rubidium bismuth bromide (RbBi2Br7) (P-1, no. 2) | vdW-DF3-opt1 (remark: doubtful: it includes the strain energy of another functional's geometry) | energy of formation -1.23 eV/atom
Sc-Pd-Ga compound ScPd7Ga2 (I4/mmm, no. 139) | vdW-DF (remark: doubtful: it includes the strain energy of another functional's geometry) | energy of formation -0.57 eV/atom
Mo3Se3STe2 (Cm) | r²SCAN+rVV10 | energy of formation -0.63 eV/atom
CoNi5In2 (I4/mmm) | r2SCAN (remark: doubtful: it includes the strain energy of another functional's geometry) | energy of formation 0.01 eV/atom
InGa5TeSe5 (Cm) | rev-vdW-DF2 | energy of formation -0.49 eV/atom
strontium rhenium oxide (SrReO3) (C2/m, no. 12) | PBEsol | energy of formation -2.22 eV/atom
perovskite YGaO3 | optB86b-vdW (remark: doubtful: it includes the strain energy of another functional's geometry) | energy of formation -2.98 eV/atom
Mg4Hg6Te5S3Se2 (C2) | PBEsol | energy of formation -0.50 eV/atom
cerium copper silicide (CeCu2Si2) (I4/mmm, no. 139) | LDA (remark: doubtful: it includes the strain energy of another functional's geometry) | energy of formation -0.57 eV/atom
Pt3S2Se4, sheet | PET-MAD-S 1.6 (machine-learned potential) | energy of formation -0.44 eV/atom
Fe-Pt-Ni compound FePt4Ni4 (I4/mmm, no. 139) | MACE-MPA-0 (machine-learned potential) | energy of formation -0.14 eV/atom
scandium telluride (Sc2Te3) (C2/m, no. 12) | LDA (remark: doubtful: it includes the strain energy of another functional's geometry) | energy of formation -1.26 eV/atom
K2MnH6 (Fm-3m) | SevenNet-0 (machine-learned potential) | energy of formation -0.15 eV/atom
Sc2Ge2Te5 (Cm) | PBEsol | energy of formation -0.68 eV/atom
Nb5Mo4Ru (P4/mmm) | r²SCAN+SOC (remark: doubtful: it includes the strain energy of another functional's geometry) | energy of formation -0.19 eV/atom
Sr2SnSbP (Cm, no. 8) | HSE06 | energy of formation -0.82 eV/atom
Au-Cu-Sn compound Au2CuSn3 (C2/m, no. 12) | r2SCAN | energy of formation -0.09 eV/atom
strontium lanthanum cobalt hydride (SrLaCoH6) (F-43m, no. 216) | r2SCAN (remark: doubtful: it includes the strain energy of another functional's geometry) | energy of formation -0.57 eV/atom
RbAlS2 (Ama2) | PET-MAD-S 1.6 (machine-learned potential) | energy of formation -1.53 eV/atom
Rh4Cu3NiAl4 (Amm2) | SevenNet-l3i5 (machine-learned potential) | energy of formation -0.29 eV/atom
vanadium manganese germanide (V5Mn6Ge) (Cmmm, no. 65) | r2SCAN (remark: doubtful) | energy of formation -0.27 eV/atom
Mg2PdAl (P63/mmc) | r²SCAN+SOC (remark: doubtful: it includes the strain energy of another functional's geometry) | energy of formation -0.51 eV/atom
Rh-Co compound RhCo4 (R-3m, no. 166) | PET-OMat-S (machine-learned potential) | energy of formation 0.07 eV/atom
W3ReSe7Te (Pm, no. 6) | LDA (remark: doubtful: it includes the strain energy of another functional's geometry) | energy of formation -0.36 eV/atom
iron nickel phosphide (FeNi3P2) (C2/c, no. 15) | r2SCAN | energy of formation -0.41 eV/atom
Sn3Ge2Si7 (Cm, no. 8) | PET-OMat-S (machine-learned potential) | energy of formation 0.12 eV/atom
CaPb3Ge2O8 (C2, no. 5) | PBEsol | energy of formation -1.71 eV/atom
Ta-Nb-Fe compound Ta4NbFe (C2/m, no. 12) | HSE06 | energy of formation 0.03 eV/atom
tantalum niobium nitride (Ta3Nb4N7) (Amm2, no. 38) | PET-MAD-S 1.6 (machine-learned potential) | energy of formation -1.37 eV/atom
W-Ta-Al compound W3Ta3Al2 (Pmm2, no. 25) | HSE06 | energy of formation -0.13 eV/atom
Rb2LaOsO6 (Fm-3m) | optB88-vdW (remark: doubtful: it includes the strain energy of another functional's geometry) | energy of formation -2.23 eV/atom
CdSbSe2I (C2/m, no. 12) | rev-vdW-DF2 (remark: doubtful: it includes the strain energy of another functional's geometry) | energy of formation -0.51 eV/atom